DFT results

crystal & case & method & remark & solute binding energy relative to a substitutional site in bulk Rh, negative if bound [eV] \\
\hline
F solute atom at the Σ3 (112) symmetric tilt grain boundary about [1$\bar{1}$0] in fcc Rh & solute at the most compressed Rh site of the GB, 1 atom per 0.71 nm² & r2SCAN meta-GGA & this method missed its lab check & -0.06 \\